{"formula": "ZnS2O6F2", "sg": "#147", "xc": "r2SCAN+rVV10", "main component V_zz of the EFG tensor at F [×10²¹ V/m²]": 24.6, "asymmetry parameter of the electric field gradient at F": 0.00}
{"formula": "intermetallic NbNi4Al5", "sg": "#123", "xc": "r2SCAN meta-GGA", "main component V_zz of the EFG tensor at Nb [×10²¹ V/m²]": 5.85, "asymmetry parameter of the electric field gradient at Nb": 0.00, "magnitude of the Nb quadrupole coupling constant [MHz]": 45.3, "Nb NQR frequency ν_NQR (highest line) [MHz]": 7.54}
{"formula": "RbPdPS4", "sg": "#140", "xc": "r2SCAN+rVV10", "main component V_zz of the EFG tensor at S [×10²¹ V/m²]": 15.3, "asymmetry parameter of the electric field gradient at S": 0.92, "magnitude of the S quadrupole coupling constant [MHz]": 25.7, "S NQR frequency ν_NQR (highest line) [MHz]": 14.6}
{"formula": "MgCdTe2 (magnesium cadmium telluride)", "sg": "#38", "xc": "r2SCAN+rVV10", "main component V_zz of the EFG tensor at Cd [×10²¹ V/m²]": 1.97, "asymmetry parameter of the electric field gradient at Cd": 0.17}
{"formula": "C17H15NNiO5S", "sg": "#2", "xc": "r2SCAN+rVV10", "main component V_zz of the EFG tensor at N [×10²¹ V/m²]": -7.26, "asymmetry parameter of the electric field gradient at N": 0.08, "magnitude of the N quadrupole coupling constant [MHz]": 3.59, "N NQR frequency ν_NQR (highest line) [MHz]": 2.77, "main component V_zz of the EFG tensor at Ni [×10²¹ V/m²]": 9.27, "asymmetry parameter of the electric field gradient at Ni": 0.02}
{"formula": "Ca2NiN2 (calcium nickel nitride)", "sg": "#139", "xc": "r2SCAN meta-GGA", "main component V_zz of the EFG tensor at Ca [×10²¹ V/m²]": 2.97, "asymmetry parameter of the electric field gradient at Ca": 0.02, "magnitude of the Ca quadrupole coupling constant [MHz]": 2.93, "Ca NQR frequency ν_NQR (highest line) [MHz]": 0.628, "main component V_zz of the EFG tensor at Ni [×10²¹ V/m²]": -2.56, "asymmetry parameter of the electric field gradient at Ni": 0.01}
{"formula": "Ba2CuAs2 (barium copper arsenide)", "sg": "#12", "xc": "r2SCAN+rVV10", "main component V_zz of the EFG tensor at Cu [×10²¹ V/m²]": 8.76, "asymmetry parameter of the electric field gradient at Cu": 0.26, "magnitude of the Cu quadrupole coupling constant [MHz]": 46.6, "Cu NQR frequency ν_NQR (highest line) [MHz]": 23.6}
{"formula": "Cs4InAsCl12", "sg": "#123", "xc": "r2SCAN+rVV10", "main component V_zz of the EFG tensor at Cs [×10²¹ V/m²]": -2.19, "asymmetry parameter of the electric field gradient at Cs": 0.44, "magnitude of the Cs quadrupole coupling constant [MHz]": 0.182, "Cs NQR frequency ν_NQR (highest line) [MHz]": 0.038, "main component V_zz of the EFG tensor at In [×10²¹ V/m²]": 2.12, "asymmetry parameter of the electric field gradient at In": 0.00}
{"formula": "Rb4KF5", "sg": "I4/m", "xc": "r2SCAN meta-GGA", "main component V_zz of the EFG tensor at Rb [×10²¹ V/m²]": 1.40, "asymmetry parameter of the electric field gradient at Rb": 0.40, "magnitude of the Rb quadrupole coupling constant [MHz]": 4.52, "Rb NQR frequency ν_NQR (highest line) [MHz]": 2.32, "main component V_zz of the EFG tensor at K [×10²¹ V/m²]": 0.98, "asymmetry parameter of the electric field gradient at K": 0.00}
{"formula": "intermetallic LaScGa3", "sg": "#63", "xc": "r2SCAN meta-GGA", "main component V_zz of the EFG tensor at La [×10²¹ V/m²]": -3.83, "asymmetry parameter of the electric field gradient at La": 0.60, "magnitude of the La quadrupole coupling constant [MHz]": 19.1, "La NQR frequency ν_NQR (highest line) [MHz]": 3.93, "main component V_zz of the EFG tensor at Sc [×10²¹ V/m²]": -2.18, "asymmetry parameter of the electric field gradient at Sc": 0.10}
{"formula": "AgTiS2 (silver titanium sulfide)", "sg": "#194", "xc": "r2SCAN meta-GGA", "main component V_zz of the EFG tensor at S [×10²¹ V/m²]": 5.04, "asymmetry parameter of the electric field gradient at S": 0.00, "magnitude of the S quadrupole coupling constant [MHz]": 8.46, "S NQR frequency ν_NQR (highest line) [MHz]": 4.23}
{"formula": "SrMg30TiO32", "sg": "P4/mmm", "xc": "r2SCAN+U", "main component V_zz of the EFG tensor at Sr [×10²¹ V/m²]": 0.35, "asymmetry parameter of the electric field gradient at Sr": 0.00, "magnitude of the Sr quadrupole coupling constant [MHz]": 2.60, "Sr NQR frequency ν_NQR (highest line) [MHz]": 0.434, "main component V_zz of the EFG tensor at Ti [×10²¹ V/m²]": -5.82, "asymmetry parameter of the electric field gradient at Ti": 0.00}
{"formula": "AgCrTaS4 (silver chromium tantalum sulfide)", "sg": "#74", "xc": "r2SCAN meta-GGA", "main component V_zz of the EFG tensor at Ta [×10²¹ V/m²]": 10.7, "asymmetry parameter of the electric field gradient at Ta": 0.19, "magnitude of the Ta quadrupole coupling constant [MHz]": 816, "Ta NQR frequency ν_NQR (highest line) [MHz]": 174}
{"formula": "Tl2PtS2", "sg": "Pbam", "xc": "r2SCAN meta-GGA", "main component V_zz of the EFG tensor at Tl [×10²¹ V/m²]": -14.5, "asymmetry parameter of the electric field gradient at Tl": 0.06, "main component V_zz of the EFG tensor at S [×10²¹ V/m²]": -8.88, "asymmetry parameter of the electric field gradient at S": 0.43, "magnitude of the S quadrupole coupling constant [MHz]": 14.9, "S NQR frequency ν_NQR (highest line) [MHz]": 7.68}
{"formula": "V2Ni3Ga", "sg": "Cmmm", "xc": "r2SCAN meta-GGA", "main component V_zz of the EFG tensor at V [×10²¹ V/m²]": -0.81, "asymmetry parameter of the electric field gradient at V": 0.05, "magnitude of the V quadrupole coupling constant [MHz]": 1.02, "V NQR frequency ν_NQR (highest line) [MHz]": 0.219, "main component V_zz of the EFG tensor at Ga [×10²¹ V/m²]": 3.90, "asymmetry parameter of the electric field gradient at Ga": 0.25}
{"formula": "TlCu2TcCl8 (thallium copper technetium chloride)", "sg": "#2", "xc": "r2SCAN+U+rVV10", "main component V_zz of the EFG tensor at Tc [×10²¹ V/m²]": -7.44, "asymmetry parameter of the electric field gradient at Tc": 0.30, "magnitude of the Tc quadrupole coupling constant [MHz]": 23.2, "Tc NQR frequency ν_NQR (highest line) [MHz]": 3.84}